DFT results

low-density amorphous InGaZnO<sub>4</sub> (5.24 g/cm³), O atom (bonded to 2 In and 1 Zn; 3.89 Å from the defect) at interstitial H (charge +1; as a hydroxyl; nearest metals Zn at 2.7 Å, Zn at 2.7 Å, Zn at 2.7 Å, Zn at 3.5 Å and In at 3.8 Å)
functional: r²SCAN
remark: not checked against measurements; a learned potential made the glass; without the cell's charged background, about 0.2 eV higher per unit of positive charge; with the core hole its sign may differ
initial-state O 1s binding-energy shift (relative to its element's mean in the defect-free film): -0.55 eV
initial-state O 1s binding-energy shift (relative to the same atom without the defect): 0.05 eV